* Y6PTe3S2 (space group C2/m): r²SCAN+rVV10 plasma frequency 2.96 eV, RMS Fermi velocity 5.27 ×10⁵ m/s, ρλ 31.1 ×10⁻¹⁶ Ω m², minimum plasma frequency 1.78 eV, maximum Drude plasma frequency 3.46 eV, ρ × λ (best axis) 23.5 ×10⁻¹⁶ Ω m²
* Sn2Al3NiSc3 (space group P-62m): r²SCAN plasma frequency 3.27 eV, RMS Fermi velocity 3.56 ×10⁵ m/s, ρλ 19.4 ×10⁻¹⁶ Ω m², minimum plasma frequency 2.69 eV, maximum Drude plasma frequency 3.53 eV, ρ × λ (best axis) 16.8 ×10⁻¹⁶ Ω m²
* TlCdCe (space group P6_3/mmc): r²SCAN plasma frequency 2.29 eV, RMS Fermi velocity 3.18 ×10⁵ m/s, ρλ 32.9 ×10⁻¹⁶ Ω m², minimum plasma frequency 1.86 eV, maximum Drude plasma frequency 2.96 eV, ρ × λ (best axis) 19.1 ×10⁻¹⁶ Ω m²
* InSn5 (space group Cmmm): r²SCAN plasma frequency 9.43 eV, RMS Fermi velocity 13.3 ×10⁵ m/s, ρλ 7.70 ×10⁻¹⁶ Ω m², minimum plasma frequency 9.39 eV, maximum Drude plasma frequency 9.51 eV, ρ × λ (best axis) 7.62 ×10⁻¹⁶ Ω m²